Simulation summary

Within r2SCAN, Mn substituting for Al at the Σ3 (111)[1-10] symmetric tilt grain boundary in CsCl-type NiAl (one solute atom per 0.57 nm²) (remark: not checked against measurements) is found to have a solute-induced change in the work of separation per solute atom in the Rice-Wang model, lowest-energy site on either fracture surface (negative = embrittling) of -0.17 eV, a change in work of separation per unit area (solute at its most stable site on either fracture surface) of -0.05 J/m2 and a surface segregation energy from a substitutional site in bulk NiAl, solute at its most stable site on either fracture surface (negative if bound) of -0.30 eV.